DFT results

WC predicts that LiCuAg2ZrSe4 in No. 111 (remark: doubtful: it includes the strain energy of another functional's geometry) has a formation energy referenced to the P-43m phases of LiAg3ZrSe4 and LiCu3ZrSe4 of -19.20 meV per atom.